HSE06 hybrid DFT predicts that Zn substituting for Cu in La2AuCu2 [P4/mbm] (1 in 12) has a density of states within about 0.4 eV of the Fermi level of 0.651 states/eV per atom.
r2SCAN meta-GGA predicts that the Ag2CdSiS4(100) surface [I-42m, No. 121] (t_film = 5.5 Å) has a mean distance to the nearest neighbour of 2.240 Å, a distance between the film's outermost nuclei of 5.993 Å and a shortest distance between two atoms of 2.117 Å.
HSE06 hybrid DFT gives Al substituting for Fe (site 1 of 4) in Fe2Co3 [P3m1] (25% Al) a density of states within about 0.4 eV of the Fermi level of 0.368 states/eV per atom, a spin polarisation near the Fermi level of -37.92 %, a net spin moment of the cell of 20.18 μB and a largest spin moment on one atom of 3.258 μB.
HISS predicts that neutral V_Ge in Ti3Pt3GeSi2 [Imm2, No. 44] (36-atom supercell) has a computed widest gap near the Fermi level of 0.288 eV, a computed gap between filled and empty levels of 0.150 eV and a largest spin moment on one atom of 0.589 μB.